DFT results

Task: estimate the DFT-PBEsol result for NiSi (Pnma, no. 62) (MnP-type structure, axes b < a < c, in biaxial tension in (010), equal strains in the plane, free along its normal) (remark: not well converged with the k-mesh, so an early peak may not be real).
Answer: mean in-plane Cauchy stress at a biaxial strain of 0.8% 0.97 GPa, mean in-plane Cauchy stress at a biaxial strain of 2% 2.24 GPa, mean in-plane Cauchy stress at a biaxial strain of 2.5% 2.76 GPa and mean in-plane Cauchy stress at a biaxial strain of 2.8% 2.78 GPa

Task: estimate the ωB97M(2)//PBE0-D3(BJ) result for the gas-phase reaction AlH2(SiH3) → AlH(SiH3) + H (remark: not checked against measurements).
Answer: BDE at 298 K 347.4 kJ mol⁻¹

Task: estimate the ωB97M-V without VV10//ωB97X-D3(BJ) result for gaseous AlBr3(NCMe) (name: (acetonitrile)tribromoaluminium).
Answer: μ_tot 9.89 D

Q: What does r²SCAN ΔSCF give for an O atom (neighbours Ga at 1.85 Å (which has 5 O), In at 2.18 Å (6 O), In at 2.27 Å (6 O), In at 2.45 Å (4 O); 2.81 Å from the defect) at interstitial H (charge -1; as H on metal; nearest metals In at 1.8 Å, Zn at 2.0 Å, Ga at 2.9 Å, Ga at 3.0 Å and Ga at 3.2 Å) in amorphous InGaZnO4 (a-InGaZnO4) (remark: not checked against measurements; a learned potential made the glass; usually not the lowest form at this charge; includes a lasting rearrangement of the glass; without the cell's charged background, about 0.2 eV higher per unit of positive charge)?
A: The core-electron binding energy shift ΔCEBE of O 1s from the O mean in the defect-free film is -0.05 eV.

Task: estimate the harmonic transition-state theory on r²SCAN+rVV10//rev-vdW-DF2 result for the reaction Rh(cod)(Cp)* → Rh(cod)* + (Cp)* on Rh(111) precovered with 10.2 H per nm² (1.57 nm² cell, cod: 1,5-cyclooctadiene) (remark: the same calculation in rev-vdW-DF2 missed its lab check on clean surfaces' barriers; the saddle is mainly another motion than the bond's breaking; the slab's lower magnetic state isn't used; may be too fast, as any rise to the separated fragments isn't counted).
Answer: base-10 logarithm of the forward reaction rate constant in s⁻¹ at 200 °C 4.6, base-10 logarithm of the forward reaction rate constant in s⁻¹ at 300 °C 6.0 and base-10 logarithm of the forward reaction rate constant in s⁻¹ at 400 °C 7.0

Q: What does rev-vdW-DF2//r²SCAN+rVV10 give for the reaction O-GaMe2* + NH2 → O-GaMe(CH2)* + NH3 (hydrogen abstraction by a radical; following O-H* + GaMe3 → O-GaMe2* + CH4; the grafted Ga is bonded to one O and one OH of the surface) on α-cristobalite SiO2(101) surface with 4.9 single silanol groups/nm² (1.63 nm² cell) (remark: not checked against measurements; a lower path may exist; depends by tenths of an eV on whether the radical is hydrogen-bonded; depends on whether the radical takes a hydrogen bond)?
A: The ΔE‡ relative to the adsorbed reactants is 0.49 eV, the ETS relative to the separated reactants is -0.03 eV, the Ea,rev (from adsorbed products) is 0.93 eV and the overall Ea (max. rise from any state to a later state, incl. desorption) is 0.64 eV.

Q: What does hybrid DFT (HSE06) give for a substitutional Rh impurity at the Hf site (RhHf) in monoclinic HfO2 (P2_1/c, no. 14) (net spin 0 μB at charge -3 and 1 μB at charge -4, in a metastable form at charge -3) (remark: a lower electronic state was found; one charge is never the lowest (negative U); the host also self-traps holes; such energies were too low in their lab check)?
A: The vertical emission energy for radiative hole capture at charge state -4 is 3.38 eV.

Q: What does rev-vdW-DF2 on r²SCAN+rVV10 geometries give for one Hf atom on free-standing monolayer 1H-WSe2 with two Se vacancies, one in each face and as close as they can be (remark: not checked against measurements; leaving the opening costs more)?
A: The activation energy for penetration of the sheet from the site where it lands is 3.06 eV.

Task: estimate the r²SCAN-D4//ωB97X-D3(BJ) result for the gas-phase dissociative electron attachment e⁻ + P(OEt)3 → P(OEt)2 + OEt⁻ (remark: not checked against measurements).
Answer: thermochemical threshold Eth(0 K) 2.14 eV

Q: What does r²SCAN+SOC + Boltzmann transport with a constant mean free path give for IrSn2 (Fm-3m, no. 225) (r2SCAN structure) (remark: the same calculation in r2SCAN missed its lab check)?
A: The 1/(e·abs(mean RH)) at 295 K is 2.42 ×10²² cm⁻³ and the Hall mobility μH at 295 K per nanometer of mean free path is 2.01 cm²/(V s).

Task: estimate the r²SCAN on HSE06 geometries result for a substitutional Mn impurity at the Ga site (MnGa) in wurtzite GaN (charge 0, spin 2, about C3v symmetry, nucleus: Ga with 4 N at 1.94 to 1.97 Å, 3.17 Å from the atom with the most spin, mean of 3 alike) (remark: the isotropic part lacks core polarization; in a test radical the isotropic part was over 25% off the all-electron value).
Answer: A_iso(⁶⁹Ga) 22.1 MHz and dipolar hyperfine coupling T(⁶⁹Ga) (A∥ = A_iso + 2T) 1.25 MHz

Task: estimate the PBE0-D3(BJ)//ωB97X-D3(BJ) result for the gas-phase dissociative ionization e⁻ + InCl2(OtBu) → InCl2⁺ + OtBu + 2 e⁻ (remark: not checked against measurements).
Answer: thermochemical threshold Eth(0 K) 10.99 eV